Formula & Symmetry & Method & Result \\
\hline
C16H28Co2N2O22P4 & P-1, #2 & r2SCAN+rVV10 & distance between the nearest cobalt and oxygen atoms 1.98 Å \\
Pt3AuB & R-3m, #166 & r²SCAN & distance between the nearest platinum and boron atoms 2.15 Å; distance between the nearest platinum and gold atoms 2.82 Å \\
Y4Ir3Ga16 & P4/mmm, #123 & r²SCAN & distance between the nearest iridium and gallium atoms 2.50 Å; Ga–Ga nearest-neighbor distance 2.58 Å; distance between the nearest yttrium and gallium atoms 2.99 Å \\
TaNb2Co9 & R-3m, #166 & r²SCAN & Co–Co nearest-neighbor distance 2.43 Å; distance between the nearest niobium and cobalt atoms 2.55 Å; distance between the nearest tantalum and cobalt atoms 2.57 Å \\
PbY2O2 & I4/mmm, #139 & r²SCAN & distance between the nearest yttrium and oxygen atoms 2.21 Å; distance between the nearest lead and yttrium atoms 3.63 Å \\
Sr4Pd3Ge & Pmm2, #25 & r²SCAN & distance between the nearest palladium and germanium atoms 2.51 Å; Pd–Pd nearest-neighbor distance 2.77 Å; distance between the nearest strontium and palladium atoms 3.07 Å; distance between the nearest strontium and germanium atoms 3.13 Å \\
Ba3V2N4 & Imma, #74 & r²SCAN & distance between the nearest vanadium and nitrogen atoms 1.83 Å; distance between the nearest barium and nitrogen atoms 2.77 Å \\
SrMnPdGe2 & I-4m2 & r²SCAN & distance between the nearest manganese and germanium atoms 2.56 Å; distance between the nearest palladium and germanium atoms 2.56 Å; distance between the nearest strontium and germanium atoms 3.28 Å \\